BaRuN3 (space group Cmcm)
functional: HSE06
calculated E_gap: 0.00 eV

Ti5Rh4Ir (space group P4/mmm)
functional: r²SCAN
calculated E_gap: 0.00 eV

HfMnGe (space group P4/nmm)
functional: r²SCAN
calculated E_gap: 0.00 eV

Cu2Te3 (space group C2/m)
functional: HSE06
calculated E_gap: 0.00 eV

As2Se2S (space group C2/m)
functional: HSE06
calculated E_gap: 1.11 eV
observed: As2Se2S (amorphous): optical gap = 1.62 eV (298 K, photon energy where absorption coefficient is about 8 cm-1, optical transmission)

SbAs2P (space group Pm)
functional: HSE06
calculated E_gap: 0.00 eV

MgInGa4 (space group Immm)
functional: r²SCAN
calculated E_gap: 0.00 eV

PdGeSe (space group Pca21)
functional: HSE06
calculated E_gap: 0.00 eV

C16H30Al2N2O2 (space group P-1)
functional: HSE06
calculated E_gap: 3.61 eV

Cs2TcBr5F (space group I4mm)
functional: HSE06
calculated E_gap: 2.90 eV

YPdF5 (space group P-1)
functional: HSE06
calculated E_gap: 3.77 eV

BaCaPd2Al4 (space group Amm2)
functional: r²SCAN
calculated E_gap: 0.00 eV